First-principles data

Q: What does PBEsol, with the gap widened to HSE06's give for BeCd4Te5 (I-4, No. 82) (carriers: electrons)?
A: The electronic permittivity with the gap widened to HSE06's is 7.2 and the static permittivity with the gap widened to HSE06's is 10.2.